First-principles data

According to r2SCAN+rVV10, the reaction N-H* + Ru(tmm)(CO)3 → N-Ru(CO)3(tmm·H)* (Ru(tmm)(CO)3 = tricarbonyl(trimethylenemethane)ruthenium) at a full inhibitor layer of butyltrihydroxysilane (bound by Si(nBu)(OH)3 + NH2* → SiC4H11O3* + NH3; 3.4 per nm²), less one molecule per cell, on a-Si₃N₄ slab terminated by NH₂ (4.3 nm⁻²) and NH (4.3 nm⁻²) (1.16 nm² cell) (remark: one patch of a glass that a learned potential made; the reference layer relaxed to a lower form; the slab has a lower form) has a transition-state Bader charge of the reacting N atom of -1.61 e, a transition-state Bader charge of the reacting H atom of 0.35 e, a transition-state Bader charge of the reacting Ru atom of 1.00 e and a transition-state Bader charge of the reacting C atom of -0.22 e.